Simulation summary

CsAg2ClF2 in P21/m
functional: r2SCAN+rVV10
E_hull: 112 meV/atom
cohesive energy (E_coh): 3.20 eV atom⁻¹
volumetric mass density: 5.16 g/cm^3